First-principles data

| Crystal | System | Theory | Remark | Result |
|---|---|---|---|---|
| amorphous In-Ga-Zn-O (In:Ga:Zn = 4:1:1) | O atom (bonded to 4 In at 2.13 to 2.33 Å), defect-free, melt-quenched sample 4 | LAK on r2SCAN geometries | such values missed their lab check; a learned potential made the glass | quadrupole coupling C_Q of ¹⁷O 1.96 MHz |
| amorphous-phase InGaZnO₄ | O atom (bonded to 1 In, 1 Ga and 2 Zn; 3.27 Å from the defect) at interstitial H (charge -1; as a hydroxyl; nearest metals Zn at 2.2 Å, Zn at 2.4 Å, In at 2.8 Å, Ga at 2.9 Å and Zn at 3.1 Å) | LAK on r2SCAN geometries | such values missed their lab check; a learned potential made the glass; metals trap two of the electrons, and in HSE06 such forms are almost never as stable as charge +1; includes a lasting rearrangement of the glass | quadrupole coupling C_Q of ¹⁷O 1.47 MHz |
| amorphous In-Ga-Zn-O (In:Ga:Zn = 3:1:2) | O atom (bonded to 1 In, 1 Ga and 2 Zn at 1.86 to 2.42 Å), defect-free, melt-quenched sample 5 | LAK on r2SCAN geometries | such values missed their lab check; a learned potential made the glass | quadrupole coupling C_Q of ¹⁷O 3.48 MHz |
| amorphous In-Ga-Zn-O (In:Ga:Zn = 2:1:2) | O atom (bonded to 3 In and 1 Zn at 2.00 to 2.39 Å), defect-free, melt-quenched sample 4 | HSE06 on r2SCAN geometries | such values missed their lab check; a learned potential made the glass | quadrupole coupling C_Q of ¹⁷O 2.20 MHz |
| amorphous In-Ga-Zn-O (In:Ga:Zn = 2:2:1) | O atom (bonded to 3 In; 3.07 Å from the defect) at interstitial H (charge -1; as a hydroxyl; nearest metals Ga at 2.7 Å, Zn at 2.7 Å, In at 2.9 Å, In at 2.9 Å and In at 3.1 Å) | DFT (r2SCAN) | such values missed their lab check; a learned potential made the glass; metals trap two of the electrons, and in HSE06 such forms are almost never as stable as charge +1 | quadrupole coupling C_Q of ¹⁷O 3.91 MHz; field-gradient asymmetry η 0.15 |
| amorphous-phase In₂O₃ | O atom (bonded to 3 In at 2.09 to 2.12 Å), defect-free, melt-quenched sample 3 | HSE06 on r2SCAN geometries | such values missed their lab check; a learned potential made the glass | quadrupole coupling C_Q of ¹⁷O 4.32 MHz |
| amorphous In-Ga-Zn-O (In:Ga:Zn = 3:1:1) | O atom (bonded to 3 In and 1 Zn; 3.42 Å from the defect) at interstitial H (charge +1; as a hydroxyl; nearest metals In at 2.5 Å, Zn at 2.6 Å, In at 2.8 Å, In at 2.8 Å and Zn at 2.8 Å) | LAK on r2SCAN geometries | such values missed their lab check; a learned potential made the glass; includes a lasting rearrangement of the glass | quadrupole coupling C_Q of ¹⁷O 1.79 MHz |
| amorphous In-Ga-Zn-O (In:Ga:Zn = 5:1:3) | O atom (bonded to 3 In; 3.97 Å from the defect) at interstitial H (charge +1; as a hydroxyl; nearest metals Zn at 2.4 Å, In at 2.6 Å, Ga at 2.6 Å, In at 2.8 Å and In at 3.1 Å) | HSE06 on r2SCAN geometries | such values missed their lab check; a learned potential made the glass | quadrupole coupling C_Q of ¹⁷O 5.20 MHz |
| amorphous In-Ga-Zn-O (In:Ga:Zn = 1:3:6) | O atom (bonded to 2 In and 1 Zn; 2.70 Å from the defect) at interstitial H (charge -1; as H on metal; nearest metals Zn at 1.7 Å, In at 1.8 Å, In at 2.7 Å, Zn at 3.3 Å and In at 3.4 Å) | DFT (r2SCAN) | such values missed their lab check; a learned potential made the glass; usually not the lowest form at this charge | quadrupole coupling C_Q of ¹⁷O 3.78 MHz; field-gradient asymmetry η 0.89 |
| amorphous In-Ga-Zn-O (In:Ga:Zn = 1:1:4) | O atom (bonded to 1 Ga and 2 Zn; 3.63 Å from the defect) at an O vacancy (charge +2; the missing O was bonded to 1 In and 3 Zn; nearest metals In at 2.0 Å, Zn at 2.4 Å, Zn at 2.4 Å, Zn at 2.5 Å and Zn at 3.1 Å) | DFT (r2SCAN) | such values missed their lab check; a learned potential made the glass | quadrupole coupling C_Q of ¹⁷O 4.74 MHz; field-gradient asymmetry η 0.65 |
| indium zinc oxide (amorphous, 5 In per 1 Zn) | O atom (bonded to 3 In; 3.67 Å from the defect) at an O vacancy (charge 0; the missing O was bonded to 4 In; nearest metals In at 2.1 Å, In at 2.2 Å, In at 2.6 Å, In at 2.7 Å and Zn at 3.3 Å) | HSE06 on r2SCAN geometries | such values missed their lab check; a learned potential made the glass; the structure isn't a minimum in HSE06 | quadrupole coupling C_Q of ¹⁷O 5.64 MHz |
| amorphous In-Ga-Zn-O (In:Ga:Zn = 2:3:1) | O atom (bonded to 3 In and 1 Ga; 1.94 Å from the defect) at interstitial H (charge -1; as a hydroxyl; nearest metals Ga at 2.3 Å, Ga at 2.4 Å, Ga at 2.5 Å, In at 2.5 Å and In at 2.8 Å) | DFT (r2SCAN) | such values missed their lab check; a learned potential made the glass; it may ionize in a larger cell; metals trap two of the electrons, and in HSE06 such forms are almost never as stable as charge +1 | quadrupole coupling C_Q of ¹⁷O -2.92 MHz; field-gradient asymmetry η 0.38 |